First-principles data

According to r2SCAN-D4/SMD//B3LYP-D4 with no outer waters, the formation of dissolved [Ni(SO3)(H2O)5] from [Ni(H2O)6]²⁺ and SO3²⁻ in water with release of H2O (ligand, in any protonation state: sulfite) (remark: the same calculation in ωB97M-V/SMD missed its lab check; the method's mean absolute error on like measurements is 8.8 log units) has a log K for binding at 25 °C of 18.8.

According to r2SCAN+rVV10, cerium-doped HfO2, antipolar orthorhombic phase (Pbca), dopant concentration 6.25% of cation sites (clamped to the polar phase's (001) plane at -3% biaxial strain, in its own lowest orientation, one quasi-random Hf30Ce2O64 cell) has an ECN(Ce) of 6.7, a mean bond length around Ce of 2.251 Å, an ECN(Hf) of 6.8, a mean bond length around Hf of 2.130 Å, an ECN(O) of 3.4 and a mean bond length around O of 2.133 Å.

At the rev-vdW-DF2//r2SCAN+rVV10 level, the etch step (*O)3SiF + MeOH(g) → (*O)2SiF(OCH3) + *OH (MeOH breaking the Si-O back bond) on amorphous SiO2 surface bearing 4.1 OH per square nanometer (at the Si that starts bonded to F at 1.58, O at 1.60, O at 1.61 and O at 1.63 Å, whose 1.63 Å bond breaks, 1.45 nm² cell) (remark: r2SCAN+rVV10 missed its lab check on barriers; one patch of a glass that a learned potential made; one site of one small amorphous model; the reference surface relaxed to a lower form; the surface is metastable, as it has a lower form) shows an E(TS) − E(adsorbed reactants) of 1.36 eV, an energy of the transition state with respect to the infinitely separated reactants of 0.71 eV and a reverse barrier height of 1.84 eV.

According to r2SCAN+rVV10, the reaction BH3(g) + H* → BH2* + H2(g) (exchange with a surface group; the two bonds swap partners) at a surface Si atom on H/Si(001)-(2×1) with one subsurface C atom under the active site (2.36 nm² cell) (remark: the saddle covers only a later part of the step; the saddle may be that of another motion) has a ZPE(TS) − ZPE(initial state of the path) of -0.14 eV and a ZPE correction to the apparent activation barrier, measured from the separated reactants of -0.04 eV.

According to HSE06 on r2SCAN geometries, an H atom (of a hydroxyl; nearest O at 0.968 and 2.31 Å; its O has Zn at 2.02 Å (which has 4 O), Zn at 2.11 Å (5 O), Zn at 2.12 Å (4 O)) at interstitial H (charge +1; as a hydroxyl; nearest metals Zn at 2.3 Å, Zn at 2.4 Å, Zn at 2.5 Å, Zn at 2.7 Å and Zn at 2.7 Å) in amorphous Ga-Zn oxide (Ga:Zn = 1:5) (remark: such values missed their lab check, which had only other elements; a learned potential made the glass; includes a lasting rearrangement of the glass) has a C_Q (e²qQ/h) of ²H of 0.296 MHz and a η_Q of 0.02.

At the r2SCAN+rVV10 level, wurtzite-structure AlN with 6.25% cation-site occupancy by hafnium and 2.08% charge-compensating metal-site vacancies ((0001) film at -1% biaxial strain, one quasi-random Al44Hf3N48 cell, single domain) (remark: not checked against measurements) shows a piezoelectric tensor component e33 of 1.49 C/m², a piezoelectric tensor component e31 of -0.62 C/m², a piezoelectric tensor component e15 of -0.40 C/m² and a piezoelectric modulus e31,f of a laterally clamped film of -1.09 C/m².

According to TASK, Al2NiSc (Cmcm) (remark: not checked against measurements) has a ballistic-limit conductance per cross-sectional area, current crossing the (111) plane of 0.519 ×10¹⁵ S/m² and an orientation-averaged ballistic conductance per unit area of 0.465 ×10¹⁵ S/m².

According to r2SCAN, an O atom (bonded to 1 Ga and 2 Zn; 3.16 Å from the defect) at an O vacancy (charge 0; the missing O was bonded to 1 Ga and 3 Zn; nearest metals Ga at 1.5 Å, Zn at 1.5 Å, Zn at 2.6 Å, Zn at 2.7 Å and Ga at 3.6 Å) in glassy InGaZnO4 (remark: such values missed their lab check; a learned potential made the glass) has a C_Q(¹⁷O) of 4.93 MHz and a η_Q of 0.42.

According to DD-r2SCAN, Ga on N's site in wurtzite GaN (P63mc) (net spin 1 μB at charge -1 and 0 μB at charge -2) (remark: such values missed their lab check) has a vertical photoionisation energy for electron release from charge state -2 of 0.81 eV and a vertical photoluminescence energy for hole capture at charge -2 of 2.88 eV.

At the rev-vdW-DF2//r2SCAN+rVV10 level, the etch step (*Si)2SiCl2 → the surface without it + SiCl2(g) (SiCl2 leaving; once the site has reacted with 1 HCl) on Si(111) with a full layer of Cl, one on each top Si atom (1.15 nm² cell) (remark: r2SCAN+rVV10 missed its lab check on barriers; includes the strain of a crowded layer) shows an energy barrier of 1.66 eV, an energy barrier of the back reaction from an intermediate of 0.34 eV and an overall energy barrier, desorption included (largest energy rise from any state to any later state) of 1.68 eV.

According to PBE0-D3(BJ)//ωB97X-D3(BJ), the gas-phase dissociative electron attachment e⁻ + Ir(acac)(C4H6) → Ir(C4H6) + acac⁻ (acac: acetylacetonato, ligand: butadiene) (remark: not checked against measurements) has a 0 K thermochemical limit for the reaction of 2.44 eV.

At the ωB97M-V/C-PCM//B3LYP-D4 level, the aqueous cleavage of the Si-O bond of Si(OH)F2-OSiH3 (a cluster model of SiO2) by HCl (3 further explicit waters, etchant at 1 mol/L, its parts already together, associative path) (remark: this method missed its lab check) shows a free energy of the pre-reaction complex with respect to the isolated reactants at 25 °C of 23.5 kJ mol⁻¹, a Gibbs free energy of the first transition state (Si-Cl bond formation) relative to the separated reactants at 25 °C of 54.0 kJ mol⁻¹, a Gibbs free energy change for forming the intermediate adduct from the separated reactants at 25 °C of 54.9 kJ mol⁻¹, a G_rel of transition state 2 (H transfer and Si–O bond rupture, 25 °C, zero at the isolated reactants) of 83.5 kJ mol⁻¹ and a product-complex free energy at 25 °C, referenced to the free reactants of 60.6 kJ mol⁻¹.

At the transition-state theory on CCSD(T)//PBE0-D3(BJ) level, the gas-phase reaction HfF4 + H2S → HfF3(SH) + HF (remark: not checked against measurements; the saddle lies below the separated products; the barrier from the reactants' complex may be much higher) shows a log10(k_obs/s⁻¹) under pseudo-first-order conditions, 100 Pa co-reactant, 200 °C of -3.5, a log10(k_obs/s⁻¹) under pseudo-first-order conditions, 100 Pa co-reactant, 300 °C of -2.3 and a log10(k_obs/s⁻¹) under pseudo-first-order conditions, 100 Pa co-reactant, 400 °C of -1.4.

According to r2SCAN+rVV10, polar orthorhombic (Pca21) Hf0.5Zr0.5O2 with Ga on 9.38% of the cation sites and V on 9.38% of the cation sites (stress-free, one quasi-random Hf13Zr13Ga3V3O64 cell) (remark: not checked against measurements) has a Hill bulk modulus, B_H of 165 GPa and a shear modulus G (VRH) of 77 GPa.

According to r2SCAN, an O atom (bonded to 1 In, 1 Ga and 2 Zn; 3.75 Å from the defect) at an O vacancy (charge +2; the missing O was bonded to 2 In and 1 Ga; nearest metals In at 2.2 Å, Ga at 2.5 Å, In at 2.5 Å, Zn at 3.4 Å and In at 3.9 Å) in amorphous In-Ga-Zn oxide (In:Ga:Zn = 1:1:2) (remark: not checked against measurements; a learned potential made the glass; includes a lasting rearrangement of the glass; without the cell's charged background, about 0.2 eV higher per unit of positive charge; with the core hole its sign may differ) has an O 1s binding energy shift in the initial-state approximation, relative to the O mean in the pristine film of -0.35 eV and an initial-state contribution to the O 1s binding energy shift, referenced to the same atom with no defect present of -0.28 eV.

At the RPBE//r2SCAN+rVV10 level, the reaction S-H* + HfCl4 → S-HfCl3* + HCl (first ligand exchange) on zinc-blende ZnS(110), with one H2S for each top Zn, a third of them split into SH and H (1.22 nm² cell) (remark: r2SCAN+rVV10 missed its lab check on barriers) shows a surface reaction barrier from the adsorbed reactant, E_act of 0.63 eV, an E_TS − E(separated reactants) of 0.85 eV, a barrier for the back reaction of the adsorbed products of 0.01 eV and an overall activation energy, largest rise from any state to a later one, with desorption included of 0.85 eV.